DFT results

Formula & Symmetry & System & Method & Result & experiment \\
\hline
rock-salt GaN & - & (110) facet, 10.5 Å thin film & PBEsol & electron work function 4.75 eV & GaN (P63mc): work function = 4.1 eV \\
LaC8 & P6/mmm & (10-11) surface, 9.5 Å film & r2SCAN+D3(BJ) & electron work function 1.76 eV & - \\
La2PdGe2 & C2/m & - & rev-vdW-DF2 & computed VBM–CBM gap 0.00 eV & - \\
ordered Mg0.75Zn0.25La & P4/mmm & - & PBEsol & near-Fermi-level density of states (DOS, window half-width ≈ 0.4 eV) 0.998 states/eV per atom & - \\
AcOBr & P4/nmm & - & HSE12s & computed min. direct gap 5.618 eV & - \\
GaAl2BN4 & I-4 & - & PET-MAD-S 1.6+D3(BJ) (machine-learned potential) & minimum optical phonon frequency ω_min at the Γ point (imaginary modes negative) 291.6 1/cm & - \\
GdCuIn & P-62m & - & MACE-MPA-0 (machine-learned potential) & compression modulus 70 GPa & - \\
PtCu8 & I4/mmm & neutral Cu vacancy (next to 11 Cu and 1 Pt), 27-atom cell, Cu-rich & r2SCAN & defect formation enthalpy ΔHf 1.25 eV & - \\